DFT results

| crystal | space group | method | shear modulus [GPa] | Young's modulus [GPa] |
|---|---|---|---|---|
| PtFe3 | #123 | r2SCAN | 71 | 191 |
| Sb3O6B | #2 | r2SCAN | 17 | 42 |
| Cu3Ba4Te3 | #164 | r2SCAN | 16 | 43 |
| GaInTi6 | #200 | PBEsol | 62 | 159 |